Computed values

Within HSE06, NaSnPO5 [C2/c, No. 15] is found to have a formation enthalpy of -2.16 eV/atom.

Within BEEF-vdW, FeCoPt4 [P21/m, No. 11] (remark: doubtful: it includes the strain energy of another functional's geometry) is found to have a formation enthalpy of -0.10 eV/atom.

Within PBEsol, Co5NiO8 [F-43m, No. 216] (remark: doubtful: the cell isn't fully relaxed) is found to have a formation enthalpy of -1.09 eV/atom.

PdNi2CuIn2 [Cmmm] was studied in PBEsol, where its formation enthalpy equals -0.01 eV/atom.

Within r2SCAN, Mn7Ga2O6 [C2/m, No. 12] is found to have a formation enthalpy of -1.43 eV/atom.

Within PBEsol, Ba2Ni3P3 [Immm, No. 71] is found to have a formation enthalpy of -0.73 eV/atom.

YCdAsO [P4/nmm, No. 129] was studied in PBEsol, where its formation enthalpy equals -1.78 eV/atom.

Within MACE-MPA-0 (machine-learned potential), MoAl5 [R32] is found to have a formation enthalpy of -0.25 eV/atom.

Within vdW-DF-cx, SrNiRuGe2 [I-4m2] (remark: doubtful: it includes the strain energy of another functional's geometry) is found to have a formation enthalpy of -0.52 eV/atom.

Within MACE-MPA-0 (machine-learned potential), MnIrZn4 [Immm] (remark: not the ground state) is found to have a formation enthalpy of -0.14 eV/atom.

VRh2 [I4/mmm, No. 139] was studied in AM05, where its formation enthalpy equals -0.28 eV/atom.

Within PBEsol, Zr3PtNiAgAl3 [P-62m, No. 189] is found to have a formation enthalpy of -0.68 eV/atom.

Y3Cu2Au [P4/mmm, No. 123] was studied in r2SCAN (remark: doubtful: it includes the strain energy of another functional's geometry), where its formation enthalpy equals -0.47 eV/atom.

Ca5Pt4 [C2/m, No. 12] was studied in r2SCAN, where its formation enthalpy equals -0.91 eV/atom.

Mg3Pd4Al [I4/mmm, No. 139] was studied in PBEsol, where its formation enthalpy equals -0.77 eV/atom.

Within r2SCAN, PbCdSn2Se4 [P2/m] is found to have a formation enthalpy of -0.51 eV/atom.

MgPb5Se2Te4 [P3m1] was studied in HSE06, where its formation enthalpy equals -0.48 eV/atom.

ScInAl2N4 [Cmmm] was studied in MACE-MPA-0 (machine-learned potential), where its formation enthalpy equals -0.84 eV/atom.

Within r2SCAN, PtNi3Se6 [R3, No. 146] is found to have a formation enthalpy of -0.30 eV/atom.

CrNi5 [P4/mmm] was studied in r2SCAN (remark: doubtful), where its formation enthalpy equals 0.08 eV/atom.

Within PBEsol, PdNi6In3Sn2 [P-3m1, No. 164] is found to have a formation enthalpy of -0.17 eV/atom.

ZrCu3S4 [P-43m] was studied in r2SCAN, where its formation enthalpy equals -0.70 eV/atom.

Within PET-OMAD-S (machine-learned potential), LuInSn2 [P4/nmm, No. 129] is found to have a formation enthalpy of -0.44 eV/atom.

Within RPA@r2SCAN, PtPdSi4 [R-3m, No. 166] is found to have a formation enthalpy of -0.22 eV/atom.

W6Cu7 [R-3m, No. 166] was studied in r2SCAN, where its formation enthalpy equals 0.26 eV/atom.

InGa5P6 [Pmm2] was studied in PBEsol, where its formation enthalpy equals -0.36 eV/atom.

Within PET-MAD-S 1.6 (machine-learned potential), Mg2Cd2ZnTe5 [R3m, No. 160] is found to have a formation enthalpy of -0.60 eV/atom.

Within LDA, RuCo3GeSi3 [R3, No. 146] is found to have a formation enthalpy of -0.59 eV/atom.

Within r2SCAN+D3(BJ), In3AlN3P [P3m1] (remark: doubtful: it includes the strain energy of another functional's geometry) is found to have a formation enthalpy of -0.32 eV/atom.

Within r2SCAN-L, La3RuGa [Fmmm, No. 69] (remark: doubtful: it includes the strain energy of another functional's geometry) is found to have a formation enthalpy of -0.42 eV/atom.

Nb3As2 [P4/m] was studied in LDA (remark: doubtful: it includes the strain energy of another functional's geometry), where its formation enthalpy equals -0.63 eV/atom.

Within PBEsol, Al5P4Sb [R3m, No. 160] is found to have a formation enthalpy of -0.43 eV/atom.